DFT results

* SnBi3Ag3Se8 [R-3m, No. 166]: r2SCAN+rVV10 EFG Vzz (Ag) 0.55 ×10²¹ V/m², electric field gradient asymmetry η at the silver nucleus 0.74, EFG Vzz (Bi) 3.52 ×10²¹ V/m², electric field gradient asymmetry η at the bismuth nucleus 0.12, absolute value of eQV_zz/h at the bismuth nucleus 35.9 MHz, frequency of the uppermost Bi NQR line 5.97 MHz